Calculated properties

r2SCAN predicts that HfTiF₆ [Fm3̄m, No. 225] has a max. atomic spin moment m_s of 1.434 Bohr magnetons.

HSE06 gives CoCuF₆ [C2/m, No. 12] a max. atomic spin moment m_s of 3.251 Bohr magnetons.

HSE12s predicts that the (100) surface plane of Rb₂CrCl₄ (dirubidium chromium tetrachloride) [I4/mmm, No. 139] (9.9 Å thick film) has a max. atomic spin moment m_s of 3.642 Bohr magnetons.

r2SCAN gives La₂ScTiO₆(010) [P2₁/c, No. 14] (8.5 Å thick film) a max. atomic spin moment m_s of 0.655 Bohr magnetons.

r2SCAN predicts that škáchaite (CaCoC₂O₆) has a max. atomic spin moment m_s of 2.669 Bohr magnetons.

r²SCAN+D3(BJ) predicts that a 2D slab of PbMn₂I₆ [C2/m, No. 12] (2 ML) has a max. atomic spin moment m_s of 4.651 Bohr magnetons.

r²SCAN+rVV10 predicts that RbCrCl₃(100) [C2/c, No. 15] (12.0 Å thick film) (remark: not the ground state) has a max. atomic spin moment m_s of 3.575 Bohr magnetons.

SOGGA gives a (110) film of Rb2MnCu2Te4 (about 8 Å thick (on the ordered crystal's own axes)) a max. atomic spin moment m_s of 3.160 Bohr magnetons.

r2SCAN predicts that Cs₂MoCl₄Br₂ [I4/mmm, No. 139] has a max. atomic spin moment m_s of 1.505 Bohr magnetons.

PBEsol gives Cs₆Li₉SBr₁₄ [Cm, No. 8] a max. atomic spin moment m_s of 0.503 Bohr magnetons.

HSE06 predicts that BaGdO₃(101̄0) [R3̄c, No. 167] (7.1 Å thick film) has a max. atomic spin moment m_s of 6.888 Bohr magnetons.

PBEsol predicts that Y₂V₂O₇(110) [C2/m, No. 12] (16.0 Å thick film) has a max. atomic spin moment m_s of 1.059 Bohr magnetons.

PBEsol+U predicts that Ta2VO6 [P42/mnm] (remark: not the ground state) has a max. atomic spin moment m_s of 2.533 Bohr magnetons.

HSE06 gives a lanthanum atom occupying a barium lattice site (6-fold site) in Ba₄HfO₆ [R3̄c, No. 167] (site fraction 1/16) a max. atomic spin moment m_s of 0.064 Bohr magnetons.

mBEEF gives a tin atom occupying a nickel lattice site in InNiO₃ [R3c, No. 161] (site fraction 1/8) a max. atomic spin moment m_s of 1.374 Bohr magnetons.

LDA predicts that Ni₂AsPO₈ [Imm2, No. 44] has a max. atomic spin moment m_s of 0.785 Bohr magnetons.

MVS predicts that CuSiO3 [P21/m] (remark: not the ground state) has a max. atomic spin moment m_s of 0.665 Bohr magnetons.

HSE06 predicts that Tl₂MnBr₄Cl₂ [I4/mmm, No. 139] has a max. atomic spin moment m_s of 3.357 Bohr magnetons.

r2SCAN predicts that BaRuSbO₆ [P312, No. 149] has a max. atomic spin moment m_s of 2.048 Bohr magnetons.

MS-PBEl gives GdTl9Te6 [I4/m] a max. atomic spin moment m_s of 6.839 Bohr magnetons.

PBE0 gives a neutral fluorine interstitial in Bi₂InSb₃Te₉ [P3m1, No. 156] (45-atom host supercell) a max. atomic spin moment m_s of 0.232 Bohr magnetons.

HSEsol predicts that MnAu₂Ag(100) [I4̄m2, No. 119] (8.0 Å thick film) has a max. atomic spin moment m_s of 4.660 Bohr magnetons.

r²SCAN+rVV10 gives MnRhCl₆ [C2, No. 5] a max. atomic spin moment m_s of 3.852 Bohr magnetons.

r2SCAN predicts that HoBi₂O₄Cl [P4/mmm, No. 123] has a max. atomic spin moment m_s of 3.938 Bohr magnetons.